{"formula": "monoclinic ZrO₂", "case": "complex formed by a scandium-on-zirconium substitution and a carbon-on-oxygen substitution (ScZr–CO), charge +1, spin 1, on the O site with 3 Zr at a mean 2.09 Å, about C1 symmetry, nucleus: Zr with 6 O at 2.10 to 2.23 Å and 1 C at 2.37 Å, 2.37 Å from the atom with the most spin", "xc": "PBEsol on HSE06 geometries", "remark": "the isotropic part lacks core polarization", "Zr-91 spin-dipolar hyperfine constant A_dip (A∥ = A_iso + 2A_dip) [MHz]": -6.02}